DFT results

Within TASK, a V_O defect in the vicinity of the interface between Al₂O₃ and the As-terminated (001) surface of GaAs (2.2 Å into the amorphous Al2O3 from interface 1, the upper As-terminated (001) face of GaAs against Al2O3, at a site bonded to 4 Al) (remark: one site in one model; a nearby site is lower; a lower state of another sort isn't counted; includes a wider rearrangement of the stack; not converged with the cell's size; a lower structure may be missing; the same calculation in HSE06 missed its lab check) is found to have a (+2/0) charge transition level above the VBM of GaAs of 0.33 eV.

a near-interface interstitial H atom in the HfO₂-on-GaAs(110) stack (1.7 Å into the amorphous HfO2 from interface 2, the lower (110) face of GaAs against HfO2, bonded to 1 O at charge +1, bonded to 1 Ga + 1 Hf at charge -1) was studied in HISS (remark: one site in one model; one charge is only metastable; the H stays a proton, with its electrons on the stack's own atoms; the same calculation in HSE06 missed its lab check), where its (+1/0) charge transition level above the VBM of GaAs equals 1.75 eV.